[rev-vdW-DF2] the reaction Ti(N(CH3)2)2Cl2* → Ti(CH3NCH2)(N(CH3)2)Cl2* + H* on Si-terminated C54-TiSi2(111) precovered with 8.8 Cl per nm², 1.36 nm² cell (remark: this method missed its lab check on clean surfaces' barriers; the surface itself rearranges; the layer rearranges into a lower form than its reference; the barrier may be too high, as the path starts above the reactants' lowest state; counts from the reactant's rearranged layer; the top may be too high, as its layer is in a higher form than the reactant's; the search may have missed a lower arrangement of the layer; may include a further rebuilding of the surface): forward activation barrier from the adsorbed reactant = 1.46 eV
[r2SCAN] wurtzite Al0.75Sc0.25N with As on 8.33% of the anion sites, stress-free, one quasi-random Al36Sc12N44As4 cell, uniform polarization reversal through the layered hexagonal structure (remark: not checked against measurements): polarization switching barrier = 242.9 meV per formula unit, total energy change on polarization reversal with the dopant configuration frozen = 35.6 meV per formula unit, switched charge density along c divided by two (Ps) = 104.5 μC/cm2
[r2SCAN+rVV10] layered hexagonal AlN co-doped with 16.7 cat% Mg and 16.7 cat% Ti, held flat, on a wurtzite-phase (0001) template at -1% epitaxial strain, single quasirandom Al32Mg8Ti8N48 supercell: effective coordination number of Al = 3.5, average length of bonds to Al = 1.820 angstrom, effective coordination number of Mg = 3.9, average length of bonds to Mg = 1.956 angstrom, effective coordination number of Ti = 3.8, average length of bonds to Ti = 1.885 angstrom
[PBEsol] bare iridium (111) substrate, band of the C-C stretch of CH bonded to two C and Pt (the 2nd highest in wavenumber of 3 such; one mode per cell) at the reacting site after the step Pt(MeCp)Me3 → C9H15Pt* + H* (Pt(MeCp)Me3 dissociates at a C-H bond of the ring's methyl), 1.0 nm² surface cell (remark: such values missed their lab check in r2SCAN+rVV10; the product may have lower forms): harmonic frequency ω = 1352 1/cm
[HSE06] cubic scandium oxide, Sr_{Sc} center, at the 8a Wyckoff position with 6 O nearest neighbours, average distance 2.12 Å (remark: a lower state may be missing; not checked against measurements): lowest value of q among the stable charge states = -1 e
[r2SCAN+rVV10] tetragonal SrTiO3(001) surface with SrO termination, bare to begin with, plus 5.0 adsorbed HF per nm², 1.21 nm² supercell (remark: a rebuilt layer, which a real surface needn't reach; from a provisional projection): mean ICOHP for H-O pairs where the added H binds to 1 O = -9.60 eV, ICOBI-derived mean bond order of H–O bonds formed by added H having 1 O in the first coordination shell = 0.72
[LAK on r2SCAN geometries] In-Zn-O in the amorphous phase (In:Zn at. ratio 1:3), In atom (bonded to 5 O; 3.64 Å from the defect) at an O vacancy holding two H (charge +2; as one H on metal and a hydroxyl; the missing O was bonded to 3 In and 1 Zn; nearest metals Zn at 1.7 Å, In at 2.0 Å, In at 2.6 Å, In at 3.0 Å and In at 3.6 Å) (remark: such values missed their lab check, which had only other elements; a learned potential made the glass): ¹¹⁵In NMR quadrupolar coupling parameter C_Q = 259 MHz
[r2SCAN+rVV10] P42/nmc ZrO2 containing 1.56% uncompensated V_O per O site, epitaxially constrained to the polar phase's -2% biaxially strained (111) plane, in its own most stable orientation, Zr32O63 cell (remark: this method missed its lab check): total energy difference with respect to the Pca2_1 ferroelectric film = 4.4 meV per formula unit
[r2SCAN] Si-doped GaP (F-43m, 7.7×10²⁰ cm⁻³, 3.12% of Ga sites substituted), neutral dopants in a periodic supercell, undoped r2SCAN lattice parameters, without SOC (remark: not checked against measurements): n/ND = 1
[TASK] interstitial O near the interface of orthorhombic Hf0.5Zr0.5O2(100) on amorphous SiO2, 1.0 Å into the amorphous SiO2 from interface 2, bonded to 1 O at charge +2, bonded to 1 Hf + 1 Si at charge -2 (remark: one site in one model; includes a wider rearrangement of the stack; the defect moves or rebonds away from this site; its depth differs with its charge; the same calculation in HSE06 missed its lab check): thermodynamic transition level (+2/-2) with respect to the valence band maximum of orthorhombic Hf0.5Zr0.5O2 = 2.12 eV
[LAK on r2SCAN geometries] Ga-Zn-O in the amorphous phase (Ga:Zn at. ratio 5:1), O atom (bonded to 3 Ga; 1.65 Å from the defect) at interstitial H (charge -1; as a hydroxyl; nearest metals Ga at 2.3 Å, Ga at 2.5 Å, Ga at 2.6 Å, Zn at 2.7 Å and Ga at 2.9 Å) (remark: such values missed their lab check; a learned potential made the glass; metals trap two of the electrons): ¹⁷O QCC (C_Q) = 3.80 MHz
[ωB97M-V/C-PCM//B3LYP-D4] aqueous cleavage of the Ge-O bond in Ge(GeH3)3-OGeH3 (cluster model of germanium's native oxide) by HF, 3 additional explicit H₂O, etchant at 1 mol L⁻¹, associative reaction path (remark: this method missed its lab check): Gibbs free energy of the reactant complex relative to the separated reactants at 25 °C = 24.2 kJ mol⁻¹, ΔG of the adduct intermediate with respect to the separate reactants at 25 °C = 13.9 kJ mol⁻¹, relative free energy of the product complex (PC) at 25 °C, with the sum of the isolated reactants set to zero = 15.3 kJ mol⁻¹
[HISS] gallium arsenide, V_{As}-Se_{As} pair, net magnetization 1 μB (q = -1), 0 μB (q = -2), metastable geometry for q = -1 (remark: one charge is never the lowest (negative U); the same atoms are lower as another defect; it has rearranged away from the named sites): ΔQ (-1/-2) = 2.23 amu^½ Å, largest atom displacement on changing charge state, -1/-2 = 0.12 angstrom
[harmonic transition-state theory on RPBE//rev-vdW-DF2] the reaction CH3CH2OH* → CH3CH2O* + H* on Ru(0001) precovered with 11.8 F per nm², 1.02 nm² cell: base-10 logarithm of the forward reaction rate constant in s⁻¹ at 200 °C = -7.4, base-10 logarithm of the forward reaction rate constant in s⁻¹ at 300 °C = -3.8, base-10 logarithm of the forward reaction rate constant in s⁻¹ at 400 °C = -1.2, log₁₀(k_−1/s⁻¹), reverse step, per site with θ = 1 for each reacting adsorbate, T = 300 °C = 8.0, log10 of the reactive sticking coefficient at 300 °C, neglecting site blocking by the layer = -16.7
[HSE06-D3(BJ)//r2SCAN+rVV10] 4H-SiC(000-1), with one H on each top C atom, etch step (*Si)CH3 + *Si-H → *Si-*Si + CH4(g) (CH4 leaving, with a neighbour's H; once the site has reacted with 2 H2), 0.98 nm² cell (remark: r2SCAN+rVV10 missed its lab check on barriers; on the hexagonally stacked one of this polytype's two terraces): activation barrier = 1.51 eV
[r2SCAN] hydrogen-occupied oxygen vacancy (one H) in a-In-Hf-Zn-O, metal atomic ratio In:Hf:Zn = 3:1:2, H bound to In/Hf at 1.92/2.16 Å, q = +1, no O closer to H than the one at 2.52 Å (remark: a learned potential made the glass; this method's wavenumbers just missed their lab check): frequency of the highest harmonic H mode = 1230 1/cm, Bader charge on H = -0.54 e